| formula | symmetry | theory | remark | total magnetic moment per atom [μB per atom] |
|---|---|---|---|---|
| hexagonal FePdS2 | P-6m2 | r2SCAN | - | 0.62 |
| tetragonal ordered MnIr2Ga0.5Al0.5 | P4/mmm | r2SCAN | - | 1.02 |
| trigonal Ba3Fe2PbO9 | P-3m1 | HLE17 | not the ground state | 0.54 |
| C12H24MnN6O2S4 | P21/c | LDA+U | - | 0.10 |